First-principles data

Crystal & Space group & System & Method & Remark & Result \\
\hline
4H-SiC & P63mc & F on C's site, 4H polytype, hexagonal (h) C site, neutral, 1 unpaired electron, F relaxed off the site, averaged over directions & PBEsol (partly with r²SCAN force constants) + T-matrix and Boltzmann transport & the same calculation in r2SCAN missed its lab check; leaves out scattering by the defect's spin or reorientation; may not be converged in the phonon mesh; from a small supercell, whose images affect the defect strongly; rough, as an atom is too loosely held to be harmonic & lattice thermal conductivity κ$_L$ (300 K, 1e17 defects/cm³) 420 W/m-K; κ$_L$ at room temperature with 1 × 10¹⁸ defects/cm³ 388 W/m-K; lattice thermal conductivity κ$_l$ (300 K, 1e19 defects/cm³) 279 W/m-K; lattice thermal conductivity at room temperature for a defect concentration of 1 × 10²⁰ cm⁻³ 129 W/m-K \\
AlN & - & carbon replacing aluminum (CAl), charge +1, no free-carrier scattering, averaged over directions & HSE06 (partly with r²SCAN force constants) + T-matrix and Boltzmann transport & the same calculation in r2SCAN missed its lab check on dopants that give free carriers; the defect's scattering is probably a little low & lattice thermal conductivity κ$_L$ (300 K, 1e17 defects/cm³) 340 W/m-K; κ$_L$ at room temperature with 1 × 10¹⁸ defects/cm³ 338 W/m-K; lattice thermal conductivity κ$_l$ (300 K, 1e19 defects/cm³) 322 W/m-K; lattice thermal conductivity at room temperature for a defect concentration of 1 × 10²⁰ cm⁻³ 240 W/m-K; lattice thermal conductivity (LTC) with 1 × 10^21 defects/cm^3 at room temperature 119 W/m-K \\